DFT results

We ran r2SCAN+rVV10 on one Ca atom on free-standing monolayer 1T-PtSe2 with two Se vacancies, one in each face and as close as they can be (remark: this method missed its lab check) and found that its binding energy (at its deepest site, against the free atom, positive if bound) is 5.11 eV, its energy relative to the free atom (at the transition state for passing through) is -3.77 eV, its energy relative to bulk Ca (at its deepest site) is -2.88 eV, its energy relative to bulk Ca (at the transition state for passing through) is -1.54 eV, its energy relative to an adatom on the pristine sheet (at its deepest site) is -2.21 eV and its energy relative to an adatom on the pristine sheet (at the transition state for passing through) is -0.87 eV. When the oxygen-sulfur complex with each atom occupying its own iridium vacancy in an off-centre position in Ir in Fm-3m (108-site cell, pair separation 2.11 Å (lattice sites 2.72 Å apart), no host neighbours in common, CN(O–Ir) = 2, CN(S–Ir) = 4) is calculated with PBEsol on rescaled r2SCAN geometries (remark: the same calculation in r2SCAN missed its lab check on indium's pairs in Cu and Ag; may include binding to the vacancies beside the guests), the binding energy (positive if they attract) is 0.935 eV. When the Ti_Al + N_i defect complex in Al2Cu in I4/mcm (θ phase, 96-atom host supercell) is calculated with DFT (r2SCAN) (remark: not checked against measurements), the binding energy (of the most stable configuration found, positive if they attract) is 0.075 eV. We ran rev-vdW-DF2 on r2SCAN+rVV10 geometries on one Zr atom on free-standing monolayer 1H-WS2 with a vacancy of one W and all its six S neighbours (remark: the same calculation in r2SCAN+rVV10 missed its lab check; the empty opening is metastable) and found that its binding energy (at its deepest site, against the free atom, positive if bound) is 9.42 eV, its energy relative to the free atom (at the transition state for passing through) is -9.19 eV, its energy relative to an adatom on the pristine sheet (at its deepest site) is -6.92 eV and its energy relative to an adatom on the pristine sheet (at the transition state for passing through) is -6.70 eV.